## Ca3Mn2Ir2O12 (space group P1)
r²SCAN+U results
elastic modulus c44: 92.3 GPa
elastic modulus c55: 79.4 GPa
elastic modulus c66: 75.2 GPa
elastic modulus c14: -2.0 GPa
elastic modulus c15: -4.5 GPa
elastic modulus c16: 14.3 GPa

## NbCr2B2 (space group I4/mmm)
DFT-r2SCAN results
remark: elastically unstable
elastic modulus c11: 339 GPa
elastic modulus c12: 359 GPa
elastic modulus c13: 146 GPa
elastic modulus c33: 582 GPa
elastic modulus c44: 203 GPa
elastic modulus c66: 225 GPa

## Sr2LaGa11O20 (space group Cm)
DFT-r2SCAN results
elastic modulus c46: 3.1 GPa

## Li2SO4·H2O (space group P21)
DFT-r2SCAN results
elastic modulus c46: -0.7 GPa